one added water molecule (whole or as two hydroxyls) in amorphous In-Zn oxide (In:Zn = 1:1), charge 0, as two hydroxyls, with O bonded to Zn at 1.99 Å, Zn at 2.12 Å, Zn at 2.47 Å, and O bonded to Zn at 2.02 Å, In at 2.22 Å, Zn at 2.36 Å / DFT (r2SCAN) (remark: a learned potential made the glass) / highest harmonic frequency from a partial Hessian of the defect atoms only: 3744 cm-1 / average Bader charge of those O atoms: -1.29 e
F–La pair (neutral atoms, isolated), lowest electronic state found, positive if the La end is positive / scalar-relativistic r2SCAN / electric dipole moment at an internuclear distance of 0.2 Å: 5.55 D / electric dipole moment at an internuclear distance of 0.25 Å: 4.60 D / electric dipole moment at an internuclear distance of 0.3 Å: 2.55 D / electric dipole moment at an internuclear distance of 0.4 Å: -0.79 D / electric dipole moment at an internuclear distance of 0.45 Å: -0.23 D / electric dipole moment at an internuclear distance of 0.5 Å: 0.23 D